| compound | space group | system | functional | calculated widest gap near the Fermi level [eV] | calculated gap between filled and empty levels [eV] |
|---|---|---|---|---|---|
| ordered Sn0.5Si0.5O2 | Cmmm, #65 | in-plane biaxial strain of +3%, (010)-oriented, i.e. {110} in the tetragonal setting | HSE06@PBE | 2.889 | 2.889 |